rocksalt BaSe(110), top layer BaSe, then BaSe, from the bulk band edges by HSE06 -> valence band maximum below the vacuum level 4.9 eV [experimental value: BaSe (cubic, Fm-3m): ionisation energy = 4.7 eV (298 K, photoelectric threshold)]
CdI2-type TiCl2(0001), top layer Cl, then Ti, from the bulk band edges by r2SCAN+U+rVV10 -> valence band maximum below the vacuum level 5.3 eV
topaz (Al2SiO4F2), (100) surface, top layer a half-occupied layer of O2F4, then 2 Al, from the bulk band edges by r2SCAN -> valence band maximum below the vacuum level 10.4 eV
MnGeO3 ilmenite(01-12), top layer O, then O and Mn, from the bulk band edges by r2SCAN+U -> valence band maximum below the vacuum level 5.8 eV
Co2B2O5(10-2) in P-1, top layer O, then O and Co2B2O, from the bulk band edges by HSE06 -> valence band maximum below the vacuum level 6.6 eV
Pd3As2O8(11-1) in P-1, top layer O, then O and As, from the bulk band edges by r2SCAN -> valence band maximum below the vacuum level 6.6 eV
Co2BiBP2O10(010) in P2_1/m, top layer a half-occupied layer of O, then a half-occupied layer of O, P, Co, O, O, BiBO2, O, O, Co, P and 2 O, from the bulk band edges by HSE06 -> valence band maximum below the vacuum level 9.6 eV
SnHfSrBaO6(110) in F-43m, top layer a half-occupied layer of O, then BaSrHfSnO2, from the bulk band edges by HSE06 -> valence band maximum below the vacuum level 7.3 eV
cubic K2SiF6(111) in Fm-3m, top layer K, then 3 F, from the bulk band edges by HSE06 -> valence band maximum below the vacuum level 9.5 eV
AlAgGeO4(112) in I-4, top layer a half-occupied layer of O, then 2 O and AgAlGe, from the bulk band edges by r2SCAN -> valence band maximum below the vacuum level 7.3 eV
C7H9BrCuN in C2/c, (111) surface, ending in H (out of CH2) over half a plane of H, HBr (out of H2Br), half a plane of C2H2, H (out of H2Br), half a plane of H, CH, 2 H, CH (out of CH2), C, 2 C, CuC, 3 H, C, N and CuCH2Br, from the bulk band edges by HSE06 -> valence band maximum below the vacuum level 5.0 eV
SmCsS2(10-14) in R-3m, top layer S, then CsSm, from the bulk band edges by r2SCAN+rVV10 (remark: 4f levels left out) -> valence band maximum below the vacuum level 4.7 eV
MgSrSbF(101) in P4/nmm, top layer Sr, then MgF, from the bulk band edges by r2SCAN -> valence band maximum below the vacuum level 3.2 eV
CdSr2As2(010) in Cmc2_1, top layer Sr, then As and Cd, from the bulk band edges by r2SCAN+rVV10 -> valence band maximum below the vacuum level 3.2 eV
zincblende AlP(100) in F-43m, top layer a half-occupied layer of Al, then P, from the bulk band edges by r2SCAN -> valence band maximum below the vacuum level 5.7 eV
NbNaS2(10-10) in P6_3/mmc, top layer a half-occupied layer of NaNb, then S, from the bulk band edges by HSE06 -> valence band maximum below the vacuum level 3.1 eV